[vdW-DF-C09] ZrSi3O8 (R3m, no. 160), fixed GeSi3O8 cell: directionally averaged hole effective mass (harmonic mean) = 1.681 mₑ
[MS2] ordered Ge0.5Si2.5N4 (Pm, no. 6), biaxially strained by -3% in the (010) plane: directionally averaged hole effective mass (harmonic mean) = 1.003 mₑ
[DFT-LDA] BScN2 (P-4m2, no. 115): directionally averaged hole effective mass (harmonic mean) = 1.286 mₑ
[DFT (PBEsol)] AgTlGe2O6 (R-3, no. 148) (remark: doubtful): directionally averaged hole effective mass (harmonic mean) = 2.311 mₑ